{"formula": "Li₂Tl₂USe₄", "sg": "C2/m", "xc": "r2SCAN+rVV10", "formation energy from the elements [eV atom⁻¹]": -1.17}
{"formula": "ScPd₂", "sg": "Pnma", "xc": "r2SCAN", "scandium 3d density of states at the Fermi energy per eV per scandium atom": 0.51, "palladium 4d density of states at the Fermi energy per eV per palladium atom": 0.13}
{"formula": "Sc₄GeS₃", "sg": "I4/mmm", "xc": "r2SCAN", "average QTAIM atomic volume of Sc [Å³]": 10.9, "average QTAIM atomic volume of Ge [Å³]": 28.8, "average QTAIM atomic volume of S [Å³]": 25.3}
{"formula": "BaAlSi5O2N7", "sg": "P1", "xc": "r2SCAN shifted to the HSE06 gap", "direct optical absorption onset E_onset at 1 μm⁻¹ [eV]": 5.87, "computed absorption onset relative to the band gap [eV]": 0.61, "direct optical absorption onset E_onset at 10 μm⁻¹ [eV]": 6.13, "absorption coefficient at 589 nm from direct transitions [per μm]": 0.00, "ideal PCE at 0.5 μm absorber thickness (direct transitions only) [%]": 0.0}
{"formula": "ScZrCo₂Al", "sg": "Imm2", "xc": "r2SCAN", "average partial charge on scandium by Bader partitioning [e]": 1.50, "average partial charge on zirconium by Bader partitioning [e]": 1.33, "average partial charge on cobalt by Bader partitioning [e]": -1.78, "average partial charge on aluminum by Bader partitioning [e]": 0.73}
{"formula": "Cu6ZrWS8", "sg": "F-43m", "xc": "r2SCAN", "minimum tungsten–sulfur bond distance d_min [angstrom]": 2.26, "minimum copper–sulfur bond distance d_min [angstrom]": 2.32, "minimum zirconium–sulfur bond distance d_min [angstrom]": 2.40}
{"formula": "Sr6Bi3O", "sg": "Cmc21", "xc": "HSE06", "computed E_g (with SOC) [eV]": 0.00}
{"formula": "perovskite EuScO₃", "xc": "r2SCAN", "net magnetic moment μ [μB/atom]": 1.20}